According to r²SCAN+U, ClO3PuTi (C2/m, no. 12) has a Vzz at the Ti nucleus of 4.27 ×10²¹ V/m², an EFG asymmetry (Ti) of 0.30, a Ti quadrupolar coupling constant CQ (absolute value) of 25.5 MHz, a highest NQR transition frequency for Ti of 5.41 MHz, a Vzz at the Cl nucleus of 2.10 ×10²¹ V/m² and an EFG asymmetry (Cl) of 0.26.